First-principles data

- atomic O adsorbed on β-Si3N4(0001) with 6.0 Cl and 6.0 NH per nm², coverage of 0.67 × 10¹⁴ cm⁻²: r2SCAN+rVV10 (remark: at best metastable, as a reacted form is lower in r2SCAN+rVV10; a bond of the surface opens) Bader charge on the adsorbate (net, positive for electron loss) -1.01 e, vacuum-level change caused by the adsorbate 0.08 eV, absolute Hirshfeld spin moment of the adsorbate 0.00 μ_B
- bare Ru(0001), reaction Hf(MeCp)2Me(OMe) → C14H19HfO* + H* (by C-H scission; Hf(MeCp)2Me(OMe) = methoxo(methyl)bis(methylcyclopentadienyl)hafnium) at a full inhibitor layer of (dimethylamino)trimethylsilane (bound by SiMe3(NMe2) → SiC5H14N* + ½ H2; 1.9 per nm²), 1.57 nm² cell, gas at 10 Pa: transition-state theory on rev-vdW-DF2//r2SCAN+rVV10 (remark: not checked against measurements; an unconfirmed saddle; assumes that the H is carried off; the inhibitors move aside, over an unknown barrier; with estimated vibrations) log10(net TOF / s⁻¹) at 150 °C, without competing reactions -7.3, log10(net TOF / s⁻¹) at 250 °C, without competing reactions -6.7, log10(net TOF / s⁻¹) at 350 °C, without competing reactions -6.4
- polar orthorhombic ZrO$_{2}$, La dopant on a Zr site ($\mathrm{La_{Zr}}$): DD-RSH-CAM (remark: less sure for a partly filled d or f shell; this method missed its lab check) charge-state transition level (+/-) referenced to the VBM 1.64 eV, charge-state transition level (+/-) under the CBM 4.83 eV
- gas-phase reaction SeH(NH2) → SeH + NH2: ωB97M(2)//PBE0-D3(BJ) (remark: not checked against measurements) bond dissociation energy at 298 K (as an enthalpy) 241.1 kJ mol⁻¹
- the gas-phase ion-pair formation e⁻ + CoCl2Br → CoClBr⁺ + Cl⁻ + e⁻: ωB97M-V//ωB97X-D3(BJ) (remark: not checked against measurements) thermochemical reaction threshold ΔE(0 K) 8.66 eV
- formation of SiF$_{3}$ and H$_{2}$ from SiHF$_{3}$ and a free H atom via gas-phase abstraction: CCSD(T)//ωB97X-D3(BJ) enthalpy change of the reaction at 298 K -11.5 kJ mol⁻¹
- AlN(10$\bar{1}$0) surface terminated by one NH$_{2}$ per top-layer Al and one H per top-layer N, reaction N-AlEt2* + NH3 → N-AlEt(NH2)* + C2H6 (co-reactant's ligand exchange; following N-H* + AlEt3 → N-AlEt2* + C2H6; the grafted Al is bonded to one N and one NH2 of the surface), slab model with a 0.93 nm² lateral cell: transition-state theory on rev-vdW-DF2//r2SCAN+rVV10 (remark: r2SCAN+rVV10 missed its lab check on barriers; a higher saddle may lie on the way) log10 of the number of barrier crossings per second per free site from the gas at 1 Torr, 100 °C -10.4, log10 of the number of barrier crossings per second per free site from the gas at 1 Torr, 200 °C -7.8, log10 of the number of barrier crossings per second per free site from the gas at 1 Torr, 300 °C -6.0, log10 of the number of barrier crossings per second per free site from the gas at 1 Torr, 400 °C -4.7, base-10 logarithm of the rate constant (s⁻¹) at 100 °C, with the adsorbed state as the initial state -4.7, base-10 logarithm of the rate constant (s⁻¹) at 200 °C, with the adsorbed state as the initial state -1.2
- monoclinic HfO$_{2}$ (P2$_{1}$/c), C-Cu pair ($\mathrm{C_{O}}$–$\mathrm{Cu_{i}}$), lowest-energy configuration for each charge state: DD-r2SCAN (remark: the supercell may bias an open shell's anisotropy; not checked against measurements) P$_{min}$ (q = 0), lowest principal value of the elastic dipole tensor P$_{ij}$ (P > 0 for expansion) 10.1 eV, P$_{2}$ (q = 0), elastic dipole tensor eigenvalue with P$_{1}$ ≤ P$_{2}$ ≤ P$_{3}$ (positive for expansion) 12.7 eV, largest principal value of the elastic dipole tensor in charge state 0 (positive for lattice expansion) 21.4 eV
- initially clean, siloxane-terminated α-quartz SiO$_{2}$(0001) surface after adsorption of 0.7 HF molecules per nm², periodic surface cell, 1.44 nm² in area: HSE06//r2SCAN+rVV10 (remark: a rebuilt layer, which a real surface needn't reach) highest occupied energy level in the top half of the slab with respect to vacuum -9.51 eV, conduction band minimum of the slab's upper half relative to vacuum -1.41 eV
- two H at a single O vacancy site in amorphous In Zn oxide with In and Zn in the atomic ratio 1:5: HSE06 (remark: a learned potential made the glass; not checked against measurements; the RPA puts such levels lower in energy) standard deviation of the (+2/0) charge transition level over sites 0.15 eV, transition energy E(+2/0), standard deviation over sites, after any downhill jump in each charge state 0.15 eV
- the reactant complex of the gas-phase oxidative addition RhCp + HCl → RhHCpCl, triplet: ωB97X-D3(BJ) entropy change from the isolated reactants at 298 K and 1 bar -103.9 J/(mol K), Σq_Hirshfeld (atoms of reactant 1) -0.16 e, spin density summed over the first reactant's atoms 1.94
- orthorhombic Pd$_{3}$B (Pnma): rev-vdW-DF2 (remark: not checked against measurements; counts from a falsely ferromagnetic state of an element) Δ$_{f}$G at T = 200 °C within the harmonic approximation -0.280 eV atom⁻¹, Δ$_{f}$G at T = 300 °C within the harmonic approximation -0.283 eV atom⁻¹, Δ$_{f}$G at T = 400 °C within the harmonic approximation -0.287 eV atom⁻¹
- amorphous In-Ga-Zn-O (In:Ga:Zn = 1:3:6), Zn atom (bonded to 4 O; 2.85 Å from the defect) at interstitial H (charge +1; as a hydroxyl; nearest metals Zn at 2.4 Å, Ga at 2.5 Å, Zn at 2.6 Å, Zn at 2.8 Å and Zn at 2.9 Å): LAK on r2SCAN geometries (remark: such values missed their lab check; a learned potential made the glass) ⁶⁷Zn quadrupole coupling constant (C_Q) 30.4 MHz
- zinc-blende GaAs (F-43m), As on Ga's site, charge +1, spin 1/2, about Td symmetry, nucleus: As with 3 Ga at 2.47 to 2.48 Å and 1 As at 2.54 Å, with the most spin, mean of 4 alike: PBEsol on HSE06 geometries ⁷⁵As nuclear quadrupole coupling constant 117 MHz, net unpaired spin inside the atomic Voronoi polyhedron 0.136 electrons
- antiperovskite La$_{3}$PbC: r²SCAN unit-cell parameter a 5.241 angstrom
- surface reaction MoO$_{2}$(NH)Br(ads) → MoO$_{2}$(NH)(ads) + Br(ads) on the Mo/N-terminated (001) plane of β-Mo$_{2}$N: rev-vdW-DF2 (remark: this method puts whole depositions too far uphill; the program warned about an electronic state) surface reaction energy ΔE, each adsorbate in its own cell -0.07 eV